DFT results

With r2SCAN molecular dynamics, we obtain for one impact of a neutral 25 eV Xe atom on Br-terminated Si(100)-(2×1) (one Br per dimer atom) (perpendicular incidence, target point 0.1 Å from the highest Si, line 0.77 Å from Br lying 2.1 Å above the top and 0.10 Å from Si lying at the top, substrate at 0 K) (remark: not checked against measurements; one trajectory, not a mean) a kinetic energy of the scattered Xe of 1.75 eV, a ratio of outgoing to incoming kinetic energy for scattered xenon of 7.0 %, an angle of reflection θr of Xe relative to the normal of 26 ° and a deflection angle of the reflected Xe from its incoming direction of 154 °.